DFT results

Ag solute at the fcc Ir Σ5 (001) twist boundary, substituting for Ir, 1.35 solute atoms per nm² | PBEsol + Landauer transport (remark: the same calculation in r2SCAN missed its lab check on pure metals' clean boundaries; may not be converged) | specific resistance added to the clean boundary's: 0.071 fΩ m² | specific resistance: 0.672 fΩ m² | mean electron reflection probability: 57.8 % | Landauer conductance per area: 0.8610 ×10¹⁵ S/m²
Ru at the Σ17 (410)[001] symmetric tilt grain boundary in fcc Cu, substituting for Cu, 3.79 solute atoms per nm² | r2SCAN + Landauer transport (remark: this method missed its lab check on pure metals' clean boundaries; what a magnetic solute adds depends strongly on the functional; the functionals differ on the solute's moment; may not be converged) | specific resistance added to the clean boundary's: 0.314 fΩ m² | specific resistance: 0.443 fΩ m² | mean electron reflection probability: 33.4 % | Landauer conductance per area: 0.7554 ×10¹⁵ S/m²
Ru at the Sc site of the Σ3 (112) symmetric tilt grain boundary about [1-10] in L1₂ Al$_3$Sc, 0.61 solute atoms per nm² | PBEsol + Landauer transport (remark: the same calculation in r2SCAN missed its lab check on pure metals' clean boundaries; may not be converged) | specific resistance added to the clean boundary's: 0.22 fΩ m² | specific resistance: 1.96 fΩ m² | mean electron reflection probability: 52.5 % | Landauer conductance per area: 0.2681 ×10¹⁵ S/m²
P at the Σ = 9 (114)[1-10] symmetric tilt grain boundary in bcc W, interstitial, 2.35 solute atoms per nm² | PBEsol + spin-orbit coupling + Landauer transport (remark: the same calculation in r2SCAN missed its lab check on pure metals' clean boundaries; the functionals differ widely on the added resistance; may not be converged) | specific resistance added to the clean boundary's: 0.19 fΩ m² | specific resistance: 1.79 fΩ m² | mean electron reflection probability: 59.1 % | Landauer conductance per area: 0.3305 ×10¹⁵ S/m²
Al substituting for Ti at the (101) twin boundary in C54 TiSi2, 1.24 solute atoms per nm², with a the shortest axis and c the longest | r2SCAN + Landauer transport (remark: this method missed its lab check on pure metals' clean boundaries; may not be converged) | specific resistance added to the clean boundary's: 0.173 fΩ m² | specific resistance: 1.15 fΩ m² | mean electron reflection probability: 42.6 % | Landauer conductance per area: 0.3692 ×10¹⁵ S/m²
Mn at the Σ17 (530)[001] symmetric tilt grain boundary in bcc Mo, substituting for Mo, 1.15 solute atoms per nm² | PBEsol + Landauer transport (remark: the same calculation in r2SCAN missed its lab check on pure metals' clean boundaries; what a magnetic solute adds depends strongly on the functional; the functionals differ on the solute's moment; may not be converged) | specific resistance added to the clean boundary's: -0.033 fΩ m² | specific resistance: 0.778 fΩ m² | mean electron reflection probability: 49.0 % | Landauer conductance per area: 0.6299 ×10¹⁵ S/m²
Ag at the (11-24)[1-100] symmetric tilt grain boundary in hcp Ru, substituting for Ru, 1.55 solute atoms per nm² | PBEsol + Landauer transport (remark: the same calculation in r2SCAN missed its lab check on pure metals' clean boundaries; may not be converged) | specific resistance added to the clean boundary's: -0.059 fΩ m² | specific resistance: 0.683 fΩ m² | mean electron reflection probability: 54.5 % | Landauer conductance per area: 0.7984 ×10¹⁵ S/m²
Zn substituting for Cu at the Σ5 (310)[001] symmetric tilt grain boundary in θ-CuAl2, 1.1 solute atoms per nm² | r2SCAN + Landauer transport (remark: this method missed its lab check on pure metals' clean boundaries; may include another fault beside the boundary; the solute hardly binds there; the solute's site lies off the boundary plane; may not be converged) | specific resistance added to the clean boundary's: 0.017 fΩ m² | specific resistance: 0.519 fΩ m² | mean electron reflection probability: 32.5 % | Landauer conductance per area: 0.6254 ×10¹⁵ S/m²